1. Al3Pa (P63/mmc): DFT (PBEsol) volume 19 Å³/atom
2. In(001) [I4/mmm] on an Ag2SiS3(001) [P21/c] substrate: r2SCAN+rVV10 shortest distance across 2.82 Å, interface dipole -0.683 eV
3. ZnF2(101) [P42/mnm] on a MgB9N(0001) [R-3m] substrate: r2SCAN+rVV10 work of separation 1.32 J/m², shortest distance across 1.44 Å, interface dipole 0.490 eV
4. ZnO(0001)B [P63mc]/Li2O(111) [Fm-3m] interface, fit 2: r2SCAN+rVV10 with HSE06 band edges valence offset (film less substrate) -1.14 eV, conduction offset (film less substrate) -5.29 eV
5. IInMgO6 (P321): r2SCAN+rVV10 volume 12 Å³/atom
6. Si0.75Ge0.125Sn0.125/Si0.8125Ge0.1875 on Si0.75Ge0.25(001): HSE06 + spin-orbit coupling electron barrier from the first layer into the second -0.0139 eV, hole barrier from the first layer into the second 0.374 eV, calculated first layer's gap 0.647 eV, calculated second layer's gap 1.01 eV
7. CrO2(101) [P42/mnm] on a Zn(0001) [P63/mmc] substrate: r2SCAN+rVV10 work of separation 1.65 J/m², shortest distance across 1.95 Å, contact potential 1.56 eV
8. BeO(11-20) [P63mc]/GeTe(11-20) [R3m] interface: r2SCAN+rVV10 with HSE06 band edges valence offset (film less substrate) -3.74 eV, conduction offset (film less substrate) 5.15 eV